| Crystal | Space group | Case | Theory | Remark | Result |
|---|---|---|---|---|---|
| KF | Fm-3m | -1.5% biaxial strain in the (001) plane | GGA-PBEsol | - | strain energy per atom 2.839 meV/atom; half-trace of the in-plane stress tensor (compression negative) -1.355 GPa |
| hcp lanthanum | P6_3/mmc, #194 | -2.25% biaxial strain in the (10-10) plane | PET-MAD-S 1.6 (machine-learned potential) | - | strain energy per atom 6.053 meV/atom; half-trace of the in-plane stress tensor (compression negative) -1.120 GPa |
| hcp magnesium | P6_3/mmc, #194 | +4.5% biaxial strain in the (10-10) plane | r²SCAN | doubtful | strain energy per atom 15.35 meV/atom |
| zinc-blende AlAs | F-43m | -3.6% uniaxial strain along [110] | GFN1-xTB (tight binding) | - | strain energy per atom 7.586 meV/atom; stress along the uniaxial loading direction (positive for tension) -3.219 GPa |
| ScAlN2 | R3m | -0.8% uniaxial strain along [1-100] | PET-MAD-S 1.6 (machine-learned potential) | - | strain energy per atom 0.476 meV/atom; stress along the uniaxial loading direction (positive for tension) -1.582 GPa |
| loellingite iron diarsenide | - | +3% uniaxial strain along [100] | GGA-PBEsol | - | strain energy per atom 11.23 meV/atom; stress along the uniaxial loading direction (positive for tension) 8.197 GPa |
| tetragonal platinum(II) sulfide | P4_2/mmc, #131 | -4.5% biaxial strain in the (001) plane, other dimensions held | GGA-PBE | - | strain energy per atom 66.76 meV/atom; half-trace of the in-plane stress tensor (compression negative) -13.55 GPa |
| NaInO2 | R-3m | -0.5% uniaxial strain along [0001] | PET-OMat-S (machine-learned potential) | - | strain energy per atom 0.122 meV/atom; stress along the uniaxial loading direction (positive for tension) -0.603 GPa |
| tetragonal ordered ZnS0.5Se0.5 | P-4m2, #115 | -2% biaxial strain in the (001) plane | r2SCAN+rVV10 | - | strain energy per atom 5.312 meV/atom; half-trace of the in-plane stress tensor (compression negative) -1.968 GPa |
| cuprite cuprous oxide | - | -0.5% biaxial strain in the (001) plane | rigid-ion Morse (force field) | - | strain energy per atom -0.051 meV/atom; half-trace of the in-plane stress tensor (compression negative) 0.123 GPa |
| alpha-Sn | Fd-3m | -1% biaxial strain in the (001) plane | PET-OMAD-S (machine-learned potential) | - | strain energy per atom 1.303 meV/atom; half-trace of the in-plane stress tensor (compression negative) -0.586 GPa |
| 3C-SiC | F-43m | +2% uniaxial strain along [110] | PET-MAD-S 1.6 (machine-learned potential) | - | strain energy per atom 5.139 meV/atom; stress along the uniaxial loading direction (positive for tension) 7.988 GPa |